| formula | space group | theory | mean Bader effective charge Q<sub>B</sub> of Na [e] | mean Bader effective charge Q<sub>B</sub> of Cu [e] | mean Bader effective charge Q<sub>B</sub> of Hf [e] | mean Bader effective charge Q<sub>B</sub> of S [e] |
|---|---|---|---|---|---|---|
| orthorhombic NaCuHfS<sub>3</sub> | Cmcm | r2SCAN meta-GGA | 0.89 | 0.42 | 2.22 | -1.18 |